First-principles data

compound & space group & case & functional & remark & result \\
\hline
CH$_{2}$N* → CH$_{2}$* + N*, Al/Cu-terminated θ-CuAl$_{2}$(101) & - & - & rev-vdW-DF2 & not checked against measurements; the surface itself rearranges & ΔE$_{r}$ (each adsorbed species calculated separately) -0.40 eV \\
SiC & P6$_{3}$mc & S occupying the C lattice site at a (4,4)-type quadruple Shockley fault lying in the (0001) plane, 4H, Zhdanov symbol read toward the Si-face, q = 0, referenced to its hexagonal site in bulk & PBEsol on rescaled r²SCAN geometries (VASP) & not checked against measurements; the charge may not stay on the guest; a lower structure may be missing & segregation energy in a hexagonally stacked layer 0.9 Å from the fault centre towards the cation face -0.678 eV; E$_{site}$ (cubic stacking, 1.6 Å from the fault midplane toward the anion face) -0.659 eV; E$_{seg}$ (cubic stacking, 3.5 Å from the fault midplane toward the cation face) -0.906 eV \\
O at an interstitial site in amorphous In-Ga-Zn oxide (In:Ga:Zn = 4:1:1 at. ratio) & - & at a site where it rests at charge 0 as a peroxide ion, with O bonded to Ga at 2.00 Å, In at 2.26 Å, Zn at 2.30 Å, and O bonded to Zn at 1.99 Å, Ga at 2.03 Å, In at 2.28 Å & HSE06 (relaxed in HSE06) & a learned potential made the glass; not checked against measurements, and a related check on crystals missed; one site in one model; includes a lasting rearrangement of the glass & (1−/2−) charge transition level below the CBM 0.99 eV; (1−/2−) charge transition level above the VBM 1.44 eV \\
Si on C's site near the interface of SiO2 on 4H-SiC(11-20) & - & 0.5 Å into the 4H-SiC from interface 1, at a site bonded to 4 Si & HSE06 & one site in one model; a metastable level; includes a wider rearrangement of the stack; involves a charge that breaks a bond of the interface's own; this method missed its lab check & +1/0 trap level above the valence band edge of amorphous SiO$_{2}$ 3.23 eV; (+1/0) charge transition level below the CBM of amorphous SiO$_{2}$ 4.25 eV; (0/-1) charge transition level above the VBM of 4H-SiC 3.03 eV; energy of the 4H-SiC CBM above the 0/-1 transition level 0.11 eV; 0/-1 trap level above the valence band edge of amorphous SiO$_{2}$ 5.43 eV; (0/-1) charge transition level below the CBM of amorphous SiO$_{2}$ 2.04 eV \\
monoclinic HfO$_{2}$ & P2$_{1}$/c & Ta$_{\mathrm{Hf}}$–N$_{\mathrm{O}}$ pair, 3-coordinate O site, mean O–Hf bond length 2.08 Å, spin-only moments 0 μB (charge +2) and 1 μB (charge +1) & HSE06 & one charge is never the lowest (negative U); a lower electronic state was found; one vibration describes it poorly; such values missed their lab check & Huang–Rhys factor in charge state +2, starting from the geometry of charge state +1 31; effective phonon energy ħΩ in charge state +2, along the +2/+1 configuration coordinate 69 meV; Huang–Rhys factor in charge state +1, starting from the geometry of charge state +2 92; effective phonon energy ħΩ in charge state +1, along the +2/+1 configuration coordinate 38 meV \\
substitutional Be on the Ni site in amorphous Ni$_{50}$Zr$_{50}$ & - & unweighted average over sites & r²SCAN & this method missed its lab check; a learned potential made the glass; only 2 sites gave a value; sites were chosen for an easy hop of the host's atom & ΔQ relative to Ni self-diffusion (ΔE$_{m}$ − E$_{b}$, vacancy mechanism, E$_{b}$ > 0 for attraction) 0.14 eV \\
bare Ir(111) & - & ordered monolayer of the amine C18H39N (R-NH2 → RNH2*, R = octadecyl), 5.24 molecules per nm², 1 per cell & BEEF-vdW on rev-vdW-DF2 geometries & not checked against measurements; a thicker slab probably binds a little more strongly & monolayer formation energy per molecule from the uncoated substrate and the vapor (negative values favorable) -1.91 eV \\
Rh-doped Σ3 (111)[1$\bar{1}$0] symmetric tilt grain boundary in bcc Mo & - & solute coverage of one atom per 0.69 nm² & GGA-PBEsol & the same calculation in r2SCAN missed its lab check & energy change on moving the solute from a substitutional site in bulk Mo to the most stable segregation site -1.30 eV \\